Calculated properties

With DFT (PBEsol), we obtain for rhombohedral Cu2NiCo(11-20) surface [R-3m, No. 166] (3.7 Å slab) a calculated E_g of 0.00 eV.

Calculations on a neutral Si-on-Ni antisite in IrNiSi [P4/nmm] (24-atom cell, from the pure elements) with MACE-MPA-0 (machine-learned potential) yield a formation energy E_f of 0.75 eV.